Computed values

Crystal & Symmetry & System & Functional & Remark & Surface energy [J/m2] \\
\hline
(1 1 0)-oriented GaMoO$_{4}$ surface & I4$_{1}$md & 9.2 Å thick film & DFT-PBEsol & - & 0.82 \\
(0 1 0)-oriented AgBi$_{2}$ClS$_{3}$ surface & P2$_{1}$/m & 6.0 Å thick film & LAK & doubtful: it includes the strain energy of another functional's geometry & 0.47 \\
(1 1 0)-oriented F$_{6}$NbPb surface & Fm$\bar{3}$m & 9.4 Å thick film & optPBE-vdW & doubtful: it includes the strain energy of another functional's geometry & 0.29 \\
(11$\bar{2}$0)-oriented GaPtSr surface & P$\bar{6}$m2 & 6.5 Å thick film & DFT-PBEsol & - & 1.03 \\
ZrTi5 & P-62m & (10-10) surface, 17.7 Å film & BEEF-vdW & doubtful: it includes the strain energy of another functional's geometry & 2.06 \\
(0 0 1)-oriented Ni$_{3}$Rh$_{2}$ surface & Immm & 6.4 Å thick film & PET-OMat-S (machine-learned potential) & - & 2.14 \\
MoSn2O6 & P42/mnm & (001) surface, 4.9 Å film & DFT-HSE06 & doubtful: it includes the strain energy of another functional's geometry & 1.69 \\
(1 1 0)-oriented La$_{3}$NSeTe surface & P2$_{1}$/m & 7.6 Å thick film & DFT-PBEsol & - & 0.73 \\
(1 1 0)-oriented GaPtV surface & I4mm & 9.8 Å thick film & PET-OMat-S (machine-learned potential) & - & 1.65 \\
(1 0 0)-oriented AlCo$_{2}$Zr$_{2}$ surface & Immm & 6.0 Å thick film & DFT (LDA) & doubtful: it includes the strain energy of another functional's geometry & 2.26 \\
(10$\bar{1}$0)-oriented Al$_{3}$Ir$_{2}$PdZr$_{3}$ surface & P$\bar{6}$2m & 6.2 Å thick film & optB88-vdW & doubtful: it includes the strain energy of another functional's geometry & 2.31 \\
(0 0 1)-oriented Ge$_{2}$MgO$_{6}$Sn surface & C2/c & 10.7 Å thick film & SevenNet-l3i5 (machine-learned potential) & - & 0.66 \\
CdZn4S2Te3 & R3m & (11-20) surface, 8.3 Å film & Stillinger-Weber (force field) & - & 0.76 \\
RbAu2PSe4 & I222 & (100) surface, 12.8 Å film & DFT-PBEsol & - & 0.24 \\
CoPt2Cu & R3m & (11-20) surface, 5.3 Å film & DFT-r2SCAN & - & 2.05 \\
(0 0 1)-oriented V$_{4}$W$_{3}$ surface & I4/mmm & 10.6 Å thick film & PET-OMAD-S (machine-learned potential) & - & 3.81 \\
(0 1 0)-oriented AuPd$_{5}$ surface & C2/m & 16.6 Å thick film & HSE12s & doubtful: it includes the strain energy of another functional's geometry & 1.46 \\
(0 1 0)-oriented Mo$_{5}$Ti$_{3}$ surface & C2/m & 4.5 Å thick film & DFT-HSE06 & doubtful: it includes the strain energy of another functional's geometry & 2.70 \\
(11$\bar{2}$0)-oriented InNZr$_{2}$ surface & R$\bar{3}$m & 4.9 Å thick film & r2SCAN+SOC & doubtful: it includes the strain energy of another functional's geometry & 1.64 \\
(1 1 0)-oriented Co$_{3}$MoTi$_{4}$ surface & P4/mmm & 10.7 Å thick film & EAM (force field) & - & 1.72 \\
(10$\bar{1}$0)-oriented MgS surface & P6$_{3}$mc & 3.5 Å thick film & PET-OMat-S (machine-learned potential) & - & 0.72 \\
Pb4SnSe5 & C2/m & (100) surface, 12.4 Å film & HSE12 & doubtful: it includes the strain energy of another functional's geometry & 0.31 \\
(11$\bar{2}$0)-oriented AuNiPd$_{2}$ surface & R$\bar{3}$m & 4.1 Å thick film & SevenNet-0 (machine-learned potential) & - & 1.47 \\
(0001)-oriented Ni3Sn-type Pt$_{3}$U surface & - & 9.9 Å thick film & PBEsol+SOC & doubtful & 1.51 \\